DFT results

DFT-r2SCAN predicts that TaMoWReSe8 (Pmm2) (remark: doubtful: it includes the strain energy of another functional's geometry) has a ΔH_mix relative to TaMo₂ReSe₈ (Pmm2) and TaW₂ReSe₈ (Pmm2) of 0.925 meV/atom.